Simulation summary

| formula | case | theory | calculated bandgap energy [eV] |
|---|---|---|---|
| PtAl4Ge | (101)-oriented film, around 14 Å in thickness, indices relative to the ordered structure's axes, outermost Al exchanged for In | HSE06 | 0.00 |